compound, space group, case, theory, remark, "spectral width of the emission at T = 300 K (e⁻ capture, initial q = +2) [eV]"
Li2SrGeS4, "I-42m, no. 121", Ge vacancy (V_Ge), r2SCAN with HSE06 band edges, further charges may be stable, 0.52